First-principles data

According to r2SCAN meta-GGA, intermetallic Fe$_3$Rh$_2$PtNi$_2$ [#8] has a mean distance from the Fe site to its 12 nearest neighbours of 2.626 Å.

At the GGA-PBEsol level, CoRuFe16 [C2/m] shows a mean distance from the Fe site to its 12 nearest neighbours of 2.423 Å.

At the r2SCAN meta-GGA level, intermetallic Co$_2$Fe$_2$Ni$_3$ [#8] shows a mean distance from the Fe site to its 12 nearest neighbours of 2.498 Å.